## reaction Al(dmap)I* → AlI* + dmap* on Al-terminated Ni2Al3(10-11), dmap: 1-dimethylamino-2-propoxide
rev-vdW-DF2 results
remark: this method puts whole depositions too far uphill
ΔE_rxn (species adsorbed separately): 0.01 eV

## amorphous SiOCN with 11% H (modelled as Si40O40N18C10H14), reaction Si-O + CH3OH → Si-OCH3 + H-O of one molecule with one Si-O bond, at one 1.64 Å bond picked as typical, with the attacked Si bonded to 2 O and 2 C, and the leaving O to 2 Si at an angle of 120° to the bond
PBE0-D3(BJ) on r2SCAN+rVV10 geometries results
remark: the same calculation in r2SCAN+rVV10 missed its lab check on reaction energies; the glass is a bond-switching model; other bonds change too; the attacked bond doesn't fully break
ΔE_rxn (vs. free molecule + empty glass, negative = favourable): 1.44 eV